Cu2Hg2In2TeS5 (P1) was studied in HSE (remark: doubtful: it includes the strain energy of another functional's geometry), where its CuHgInTe₃–CuHgInS₃ mixing energy (Cm endmembers as reference) equals 18.75 meV atom⁻¹.